Q: What does PET-MAD-S 1.6 (machine-learned potential) give for SnGaTi4 (#187)?
A: The C44 is 52.01 GPa, the Poisson's ratio from the Hill-averaged bulk and shear moduli is 0.282, the longitudinal wave velocity of the polycrystalline aggregate is 5.631 km s⁻¹, the shear sound speed (polycrystalline) is 3.105 km s⁻¹ and the Debye temperature ΘD from the average sound velocity is 399.4 K.

Task: estimate the r²SCAN result for Co3As (Pm-3n).
Answer: lowest q = 0 optical phonon frequency ν_opt (minus sign if imaginary) 48.36 cm-1